* WS + O⁻ channel of DEA to gaseous WOS: CCSD(T)//ωB97X-D3(BJ) (remark: not checked against measurements; some of this molecule's thresholds have a large triples correction; a ground state's spin is unsure) thermochemical threshold at 0 K 5.56 eV